DFT results

At the DFT-PBEsol level, AlCr (Pm-3m, cubic) (remark: not the ground state) shows a bulk modulus of 140 GPa.

At the N12 level, W3Ge (Pm-3n, cubic) shows a bulk modulus of 284 GPa.

At the MACE-MPA-0 (machine-learned potential) level, Fe5Nb4Ge (P4/mmm, tetragonal) shows a bulk modulus of 180 GPa.

According to PET-OMat-S (machine-learned potential), Co2PtNb (Amm2, orthorhombic) has a bulk modulus of 222 GPa.

According to DFT-PBEsol, silver antimony selenide (AgSbSe2) (R-3m, rhombohedral) has a bulk modulus of 71 GPa.

At the PET-OMat-S (machine-learned potential) level, Cr2Zr3C2N3 (I4mm, tetragonal) shows a bulk modulus of 211 GPa.

According to PET-OMat-S (machine-learned potential), Cu2Ta (Immm, orthorhombic) (remark: doubtful: it relaxed to a cell whose proportions differ from the given one's by over 8%) has a bulk modulus of 165 GPa.

According to MACE-MPA-0 (machine-learned potential), Ag3Pt2 (I4/mmm, tetragonal) (using the Pt2Pd3 cell parameters) has a bulk modulus of 220 GPa.

According to HSE06+D3(BJ), C4H12F2CuN20 (P4nc, tetragonal) has a bulk modulus of 25 GPa.

According to MACE-MPA-0 (machine-learned potential), LaAgSe2 (R-3m, rhombohedral) has a bulk modulus of 50 GPa.

At the PET-OMAD-S (machine-learned potential) level, TiZn2Te4 (I-42m, tetragonal) shows a bulk modulus of 26 GPa.

According to PET-OMat-S (machine-learned potential), Al4NiPtAgCu (Pmmm, orthorhombic) has a bulk modulus of 138 GPa.